DFT results

When SbF3 (#44) is calculated with r²SCAN+rVV10, the nearest-neighbour Sb–F distance is 1.94 Å.
We ran r2SCAN meta-GGA on intermetallic MgZrAuIn (#47) and found that its nearest-neighbour Mg–Au distance is 2.99 Å and its nearest-neighbour Zr–In distance is 2.99 Å.